| Formula | System | Method | Shortest bond length of O in the energetically favoured domain [angstrom] | Bader charge on O in the energetically favoured domain [e] |
|---|---|---|---|---|
| Y_Al–O_N pair at the 180° (10-10) domain wall in wurtzite AlN | zigzag inversion domain boundary IDB*, charge state +1, defect at fractional coordinates (0.333, 0.667, 0) and (0.333, 0.667, -0.5) of the non-polar parent cell, one defect per 93 Å² of wall | r2SCAN+rVV10 | 1.91 | -1.73 |